At the PBEsol level, TaMoRu₂Ni₂Si₆ (Cm, monoclinic) (uniaxial strain ε = +1% along [001]) shows an average DOS within approximately ±0.4 eV of the Fermi level of 0.422 states/eV per atom, an E_strain of 0.540 meV atom⁻¹ and a uniaxial tensile stress (negative in compression) of 1.117 GPa. At the TM level, C3H9ClSn (P21/m) (at 2 GPa) (remark: doubtful) shows an electron band mass of 0.60 mₑ. At the GLLB-SC level, AuInGeSe₂S₂ (C2, monoclinic) shows an electron band mass of 0.16 mₑ. According to LDA (VWN), UAuP₂ (I4/mmm, tetragonal) has an average DOS within approximately ±0.2 eV of the Fermi level of 1.409 states/eV per atom. According to PBEsol, Hg₃Cu₇ (C2/m, monoclinic) (uniaxial strain ε = +1.5% along [001]) (remark: doubtful) has an E_strain of 0.959 meV atom⁻¹. At the r²SCANh level, Ga3AlTeSe3 (P3m1) (+0.5% biaxial strain in the (0001) plane) shows a computed minimum vertical band gap of 1.405 eV. According to LDA+U, C₁₄H₂₄CoN₂O₁₅As₄ (C2/c, monoclinic) has a maximum atom-resolved spin moment of 2.690 μB. According to HSE06, CaSnC₂O₆ (R-3, rhombohedral) (biaxially strained by -1.5% in the (0001) plane) has an electron band mass of 1.08 mₑ. At the r²SCANh level, CdHg₃Zn₄Te₈ (P3m1, trigonal) shows a computed energy gap of 0.9 eV. According to WC, Al₂CS (I-42d, tetragonal) has a computed minimum vertical band gap of 1.574 eV. According to EAM (force field), Pt₆AgAu (P4/mmm, tetragonal) (biaxially strained by -1.5% in the (001) plane) has a volume of 15 Å3/atom. At the PET-OMat-S (machine-learned potential) level, YCo₂P₂ (I4/mmm, tetragonal) shows an elastic constant C44 of 108.3 GPa, a Hill-averaged Poisson ratio of 0.238, an isotropic aggregate VP of 6.582 km/s, a polycrystalline transverse sound velocity of 3.860 km/s and a θD^el of 530.8 K. According to r²SCAN, BaIr (Pnma, orthorhombic) has an average DOS within approximately ±0.2 eV of the Fermi level of 0.406 states/eV per atom and an energy per atom referenced to the R-3m structure of -7.65 meV atom⁻¹. According to PBEsol, VTa₂Se₄ (C2/m, monoclinic) has a volumetric mass density of 9.205 g/cm³, a mean nearest-neighbour (NN) spacing of 2.544 Å, an a-axis lattice constant of 13.56 Å, a b-axis length of 3.428 Å, a length of lattice vector c of 6.260 Å and a β angle of the conventional unit cell of 115.4 deg. At the r²SCAN level, Pd₆Se (R-3m, rhombohedral) (in the unit cell of Pd₆Te) shows a reflectance (589 nm) of 63.42 %, an optical constant n at 589 nm of 2.380, an absorption index k at 589 nm of 3.821, an optical constant n at 193 nm of 1.328 and an absorption index k at 193 nm of 1.696. At the r²SCAN level, InLuGe2O7 (C2/m) (on the lattice of InScGe2O7) (remark: doubtful: a control may not isolate what it is meant to, or may not be quite as described) shows a computed energy gap of 3.6 eV. At the PBEsol level, In₄NSb₃ (I222, orthorhombic) (at 8 gigapascals) shows a distance from antimony to the furthest atom in its first coordination sphere of 3.137 Å and a dilatation ΔV/V of -10.32 %. At the PBEsol level, Fe3Cu (Pmm2) shows a magnetic moment per atom of 1.7 μB per atom. At the HSEsol level, Y₄SnPTe₂ (Cmmm, orthorhombic) (P2/m chemical order, 62% hetero-pairs) shows a computed energy gap of 0.0 eV. According to r²SCAN, Zr₂MoGe₂ (P4/mbm, tetragonal) has a volumetric mass density of 7.878 g/cm³, a mean nearest-neighbour (NN) spacing of 2.625 Å, an a-axis lattice constant of 6.827 Å, a length of lattice vector c of 3.832 Å and an average of the 6 shortest interatomic distances from the Zr site of 2.791 Å. According to HSE06+D3, C₁₀H₈N₂S₂ (P2₁/c, monoclinic) (at 4 gigapascals) (remark: doubtful) has an electron band mass of 1.02 mₑ. According to SCAN+rVV10, MgTi3Ru4 (R-3m) (+2% biaxial strain in the (0001) plane, other dimensions held) has an average DOS within approximately ±0.2 eV of the Fermi level of 0.690 states/eV per atom. At the PBEsol level, LuCu₂As₂ (P-3m1, trigonal) shows an average DOS within approximately ±0.2 eV of the Fermi level of 0.397 states/eV per atom. According to PBEsol, ZrCr4Co (P4/mmm) (remark: doubtful) has an average DOS within approximately ±0.2 eV of the Fermi level of 1.007 states/eV per atom, a spin polarization near EF of 29.15 % and a maximum atom-resolved spin moment of 1.118 μB.